RPBE//r2SCAN+rVV10 predicts that the etch step (*O)SiF3 + COF2(g) → *OCOF + SiF4(g) (COF2 breaking the last Si-O back bond; once the site has reacted with 1 HF) on amorphous SiO2 with 4.1 F per nm² (at the Si that starts bonded to F at 1.56, F at 1.57, F at 1.57 and O at 1.61 Å, whose 1.61 Å bond breaks, 1.45 nm² cell) (remark: not checked against measurements; one patch of a glass that a learned potential made; one site of one small amorphous model; the surface is metastable, as it has a lower form) has a reactant adsorption energy (negative if bound) of 0.13 eV, a ΔE_rxn with reactants and products at infinite separation of -0.50 eV, a reaction energy from separated reactants to separated products at the most favorable site found of -0.36 eV, a ΔE_rxn from isolated reactants to adsorbed products (before desorption) of -0.32 eV and an energy required to desorb the volatile reaction product of -0.17 eV. ωB97M-V//r2SCAN+rVV10 with a CCSD(T) cluster correction gives the reaction H2(g) + F* → H* + HF(g) (exchange with a surface group; the two bonds swap partners) at a surface Si atom on F-covered Si(001)-2×1 (A = 2.36 nm² per surface cell) (remark: not checked against measurements) an adsorption energy before reaction (negative if bound) of -0.08 eV, an energy of the separated products relative to the separated reactants of 0.81 eV, an energy of reaction from isolated reactants to adsorbed products, before any product desorbs of 0.44 eV and an energy needed to release the adsorbed product into the gas phase of 0.37 eV. r2SCAN+rVV10 gives the reaction GeCl2(g) + Cl* → GeCl3* (insertion in a surface bond) at a surface Ge atom next to Ge on Cl-covered Si(001)-2×1 (A = 2.36 nm² per surface cell) (remark: not checked against measurements) an adsorption energy before reaction (negative if bound) of -0.39 eV and an energy of reaction, from isolated reactants to product of -0.73 eV.